Calculated properties

## Si3N4 (P63/m), β-Si3N4-type phase, under negative hydrostatic pressure
r2SCAN meta-GGA results
interatomic distance of the most elongated Si-N neighbor pair at 0% average linear strain: 1.734 angstrom
interatomic distance of the most elongated Si-N neighbor pair at 0.8% average linear strain: 1.747 angstrom
interatomic distance of the most elongated Si-N neighbor pair at 2% average linear strain: 1.767 angstrom
interatomic distance of the most elongated Si-N neighbor pair at 4% average linear strain: 1.801 angstrom
interatomic distance of the most elongated Si-N neighbor pair at 6% average linear strain: 1.837 angstrom
interatomic distance of the most elongated Si-N neighbor pair at 8% average linear strain: 1.873 angstrom